Simulation summary

formula & symmetry & system & theory & remark & binding energy (positive for attraction) [eV] \\
\hline
Cu & Fm-3m & H_i–H_i defect pair, 108-site supercell, 5.07 Å apart, sharing no host neighbours, each H beside 6 Cu & RPBE on rescaled r²SCAN geometries & not checked against measurements & -0.015 \\